DFT results

| Crystal | System | Functional | Remark | Result |
|---|---|---|---|---|
| arsenic incorporated at one Si lattice site 3.1 Å beneath the Si-terminated (111) surface of TiSi2 (C54) | axes a < b < c | rev-vdW-DF2 | the clean surface is partly reconstructed | As height above the topmost atoms of the clean surface -3.11 Å; off-site displacement of As 0.02 Å; shortest As–Ti distance 2.53 Å; shortest As–Si distance 2.58 Å; net Bader charge of As -0.83 e; largest shift in a host atom's position 0.16 Å |
| one arsenic atom incorporated on the rhodium sublattice of RhAl at 4.3 Å below the Al/Rh-terminated (110) face | - | rev-vdW-DF2 | - | As height above the topmost atoms of the clean surface -4.07 Å; off-site displacement of As 0.26 Å; shortest As–Al distance 2.63 Å; shortest As–Rh distance 2.75 Å; net Bader charge of As -0.95 e; largest shift in a host atom's position 0.24 Å |
| As in place of one Sc atom 2.6 Å below the Sc-terminated ScSi(010) surface | axes c < a < b | rev-vdW-DF2 | - | As height above the topmost atoms of the clean surface -3.31 Å; off-site displacement of As 0.68 Å; shortest As–Si distance 2.34 Å; net Bader charge of As -0.73 e; largest shift in a host atom's position 0.26 Å |
| As substituting for one Rh atom in the first layer of the Rh(100) surface | - | rev-vdW-DF2 | - | As height above the topmost atoms of the clean surface 0.04 Å; off-site displacement of As 0.04 Å; shortest As–Rh distance 2.67 Å; net Bader charge of As 0.09 e; largest shift in a host atom's position 0.02 Å |